crystal, space group, case, theory, γ_surf [J m-2]
FeCoNi (110) surface, P4/mmm, thickness t = 5.2 Å, MEAM (force field), 2.09